DFT results

hybrid DFT (HSE06) gives an As dangling bond (backed by two Ga and one Al) with added F near the interface of Al2O3 on As-terminated GaAs(001) (1.0 Å into the GaAs from interface 2, the lower As-terminated (001) face of GaAs against Al2O3) (remark: one site in one model; the site was built around H, so may be tight; a lower structure may be missing; the passivant doesn't stay bonded at the defect; includes a wider rearrangement of the stack; the defect moves or rebonds away from this site; not checked against measurements) a dissociation energy to interstitial F 8.9 Å inside the GaAs, Fermi level at the middle of the GaAs band gap of 1.30 eV.